DFT results

compound & space group & case & method & remark & d_min(Pb–P), q = 0 [Å] & off-centre displacement of the Pb atom at charge 0 [Å] & d_min(Pb–P), q = -1 [Å] & off-centre displacement of the Pb atom at charge -1 [Å] \\
\hline
Ga3AlP4 & P-43m & Pb on Al's site, an ordered alloy & DFT-r2SCAN & this charge state isn't settled & 2.64 & 0.01 & 2.69 & 0.31 \\